{"formula": "AgHg2GaTe4", "sg": "I-4", "xc": "PBEsol", "average volume per atom [Å³ per atom]": 32}
{"formula": "Au2CuSn4", "sg": "C2/m", "case": "+4.5% (010) biaxial strain, out-of-plane dimension fixed", "xc": "PBEsol", "density of states within about 0.2 eV of the Fermi energy [states/eV per atom]": 0.394, "mean in-plane stress σ∥ (positive = tensile) [GPa]": 5.680}
{"formula": "Cu2ZnGeS4 (CZGS)", "sg": "Pmn21", "case": "under an applied pressure of 12 GPa", "observed": "Cu2ZnGeS4 (wurtz-stannite, Pmn21) at ambient pressure: band gap = 2.25 eV (direct)", "xc": "HSE06", "calculated bandgap [eV]": 2.4}
{"formula": "SnC", "sg": "P-4m2", "xc": "HSE06", "remark": "doubtful: it includes the strain energy of another functional's geometry", "formation energy per atom [eV atom⁻¹]": 1.3}